DFT results

Task: estimate the PBEsol result for FeNiPt$_{4}$ (Cmmm).
Answer: λ$_{ep}$ (minority spin) 0.33 and electron–phonon transport coupling constant λ$_{tr}$ for minority-spin carriers 0.36

Task: estimate the PBEsol with spin–orbit coupling result for SrBi$_{3}$ (Pm$\bar{3}$m).
Answer: electron-phonon coupling strength 1.02, Σλ_ν/λ for the three lowest phonon branches (ν = 1–3) 44 %, superconducting transition temperature 3.9 K, anisotropic superconducting transition temperature 4.0 K, superconducting transition temperature from the McMillan formula 3.9 K and T$_{c}$^AD 4.1 K
As measured, it has a superconducting temperature of 5.62 K (L1_2).

Q: What does r2SCAN give for PdGa (P2$_{1}$3)?
A: The electron-phonon coupling strength is 0.27, the Σλ_ν/λ for the three lowest phonon branches (ν = 1–3) is 21 %, the superconducting transition temperature is 0.00 K, the anisotropic superconducting transition temperature is 0.00 K, the electronic heat capacity coefficient renormalised by electron-phonon coupling is 1.5 mJ/(K² mol of formula units) and the total DOS at the Fermi level (both spins) is 0.25 per eV per atom.

Task: estimate the r2SCAN result for DyNiIn$_{2}$ (Cmcm).
Answer: electron-phonon coupling strength 0.27, Σλ_ν/λ for the three lowest phonon branches (ν = 1–3) 24 %, critical temperature for superconductivity with the 4f electrons treated as nonmagnetic 0.00 K, anisotropic-gap critical temperature with the 4f electrons treated as non-magnetic 0.00 K, electronic heat capacity coefficient renormalised by electron-phonon coupling 4.8 mJ/(K² mol of formula units) and total DOS at the Fermi level (both spins) 0.40 per eV per atom

Task: estimate the r2SCAN result for Sc3NiPd2 (P4/mmm).
Answer: electron-phonon coupling strength 0.35, Σλ_ν/λ for the three lowest phonon branches (ν = 1–3) 38 %, superconducting transition temperature 0.00 K, anisotropic superconducting transition temperature 0.21 K, electronic heat capacity coefficient renormalised by electron-phonon coupling 12 mJ/(K² mol of formula units) and total DOS at the Fermi level (both spins) 0.61 per eV per atom

Task: estimate the r2SCAN result for TiCu$_{3}$ (Pmmn).
Answer: electron-phonon coupling strength 0.34, Σλ_ν/λ for the three lowest phonon branches (ν = 1–3) 32 %, superconducting transition temperature 0.00 K, anisotropic superconducting transition temperature 0.00 K, electronic heat capacity coefficient renormalised by electron-phonon coupling 8.0 mJ/(K² mol of formula units) and total DOS at the Fermi level (both spins) 0.64 per eV per atom

Q: What does r2SCAN give for LaAu$_{2}$ (P6/mmm)?
A: The electron-phonon coupling strength is 0.65, the Σλ_ν/λ for the three lowest phonon branches (ν = 1–3) is 55 %, the superconducting transition temperature is 1.2 K, the anisotropic superconducting transition temperature is 1.3 K, the superconducting transition temperature from the McMillan formula is 1.4 K and the T$_{c}$^AD is 1.4 K.

Q: What does PBEsol with spin–orbit coupling give for BaPt3Cu2 (P6/mmm)?
A: The electron-phonon coupling strength is 0.24, the Σλ_ν/λ for the three lowest phonon branches (ν = 1–3) is 29 %, the superconducting transition temperature is 0.00 K, the anisotropic superconducting transition temperature is 0.00 K, the electronic heat capacity coefficient renormalised by electron-phonon coupling is 8.2 mJ/(K² mol of formula units) and the total DOS at the Fermi level (both spins) is 0.47 per eV per atom.

Q: What does r2SCAN give for zirconium silicon telluride (P4/nmm)?
A: The electron-phonon coupling strength is 0.20, the Σλ_ν/λ for the three lowest phonon branches (ν = 1–3) is 16 %, the superconducting transition temperature is 0.00 K, the anisotropic superconducting transition temperature is 0.00 K, the electronic heat capacity coefficient renormalised by electron-phonon coupling is 1.9 mJ/(K² mol of formula units) and the total DOS at the Fermi level (both spins) is 0.22 per eV per atom.

Task: estimate the r2SCAN result for L12 ZrRh$_{3}$ (Pm$\bar{3}$m).
Answer: electron-phonon coupling strength 0.43, Σλ_ν/λ for the three lowest phonon branches (ν = 1–3) 25 %, superconducting transition temperature 0.63 K, anisotropic superconducting transition temperature 0.61 K, superconducting transition temperature from the McMillan formula 0.69 K and T$_{c}$^AD 0.70 K

Task: estimate the PBEsol with spin–orbit coupling result for WRh$_{3}$ (P6$_{3}$/mmc).
Answer: electron-phonon coupling strength 0.37, Σλ_ν/λ for the three lowest phonon branches (ν = 1–3) 11 %, superconducting transition temperature 0.22 K, anisotropic superconducting transition temperature 0.27 K, superconducting transition temperature from the McMillan formula 0.24 K and T$_{c}$^AD 0.24 K

Task: estimate the r2SCAN result for SrRh$_{2}$Sn$_{2}$ (P4/nmm).
Answer: electron-phonon coupling strength 0.40, Σλ_ν/λ for the three lowest phonon branches (ν = 1–3) 39 %, superconducting transition temperature 0.16 K, anisotropic superconducting transition temperature 0.20 K, superconducting transition temperature from the McMillan formula 0.19 K and T$_{c}$^AD 0.19 K